tetragonal Ru-Rh-Ni-Cu compound RuRhNi2Cu8 [I4/mmm, #139] by mBEEF (remark: doubtful: it includes the strain energy of another functional's geometry) -> energy of mixing from RhNiCu4 and RuNiCu4 in the P4/mmm structure 5.418 meV/atom